Formula; Symmetry; System; Functional; Remark; Result
rock-salt ZrN; Fm-3m; Ag on Zr's site next to a vacancy of Zr, in the lowest form on its migration path; DFT-PBEsol; "a rival form or path lies close; not checked against measurements"; trace of the relaxation volume tensor -1.2 Å3
Al(CH3CH(CH2)CH3)2 adsorbed on Al-terminated D023-ZrAl3(110); -; -; RPBE//rev-vdW-DF2; "the same calculation in rev-vdW-DF2 missed its lab check; some starts fell apart, so it may be short-lived"; formation energy relative to Al(s), CH₄(g) and H₂(g) 6.38 eV
pristine In₀.₅Ga₀.₅As(110); -; O atom (bonded to Ru) of intact adsorbed RuO4, areal coverage of 0.69 per square nanometer; r²SCAN ΔSCF on r²SCAN+rVV10 geometries; "not checked against measurements; the alloy is an ordered stand-in; a bond of the surface opens"; initial-state component of the O 1s binding energy shift with respect to O bound to Ru in gaseous RuO₄ -0.48 eV
baddeleyite-type HfO₂; -; In atom occupying a Hf lattice site next to a Si atom occupying a Hf lattice site, charge 0, spin 1/2, about C1 symmetry, nucleus: O with 1 Si at 1.73 Å and 1 Hf at 2.22 Å, with the most spin; r²SCAN on HSE06 geometries; "a lower, rearranged state exists; in a test radical the isotropic part was over 25% off the all-electron value"; "¹⁷O A_iso -91.7 MHz; anisotropic part b of the ¹⁷O hyperfine interaction (A∥ = a_iso + 2b) -79.8 MHz"